Simulation summary

| compound | symmetry | method | remark | energy of mixing from Sc6Ir5 and Sc6Ru5 in the Immm structure [meV/atom] |
|---|---|---|---|---|
| Sc$_6$Ru$_3$Ir$_2$ | Immm | AM05 | doubtful: it includes the strain energy of another functional's geometry | 2.226 |